At the PET-OMat-S (machine-learned potential) level, tetragonal Ag1 In1 Sn1 Te4 in I-4 shows a volume of 36.1 Å³/atom.

At the HSE06+BSE level, trigonal As2 Mg1 O6 in P-31m (-1.6% uniaxial strain along [11-20]) shows a refractive index at 589 nm with excitons of 1.905.